{"compound": "(H₃O)FeMo₂O₈·2H₂O", "space_group": "P1", "method": "r2SCAN+U+rVV10", "O–H nearest-neighbor distance [angstrom]": 0.97, "Mo–O nearest-neighbor distance [angstrom]": 1.71, "Fe–O nearest-neighbor distance [angstrom]": 1.97}
{"compound": "La4CuO7", "space_group": "C2/m", "method": "r2SCAN shifted to the HSE06 gap", "calculated absorption edge offset above E_g [eV]": 0.11, "optical absorption edge at 10 μm⁻¹ (direct transitions only) [eV]": 3.35, "direct optical absorption coefficient α at λ = 589 nm [per μm]": 0.00, "limiting efficiency of a 0.5-micrometre-thick solar cell based on the direct absorption spectrum [%]": 1.9}